Compound, Symmetry, Functional, Shear modulus [GPa], E-modulus [GPa]
ZnIr2Ca2, Immm, r2SCAN, 41, 108
In3Cd2Ac3, Cmcm, r2SCAN, 30, 74
WNiCa2O6, P2_1/c, r2SCAN, 79, 204
TiFe3Bi3SrO12, R3, r²SCAN+U, 53, 137
ThCaSb2, R-3m, r²SCAN+rVV10, 33, 82
ScCuBaS3, Cmcm, r2SCAN, 39, 98
In3YS6, R3, r2SCAN, 26, 70
Sc4V23Ge24Sb, C2, r2SCAN, 95, 231
CoSi3P3, P21, r2SCAN, 103, 243
LaSc2O4, Cmcm, r²SCAN+rVV10, 90, 230
SnHgCu2TeSe3, Cm, r2SCAN, 21, 56
Zr2Hf3Ge3, Cmcm, r2SCAN, 82, 205
SnZn5La2, Cmcm, r²SCAN+rVV10, 45, 113
Zn4MnS5, P3m1, r²SCAN+rVV10, 30, 79
Hf4PdCa23O32, Cmmm, r2SCAN, 73, 179
strontium azide (Sr(N3)2), Fddd, r2SCAN, 19, 50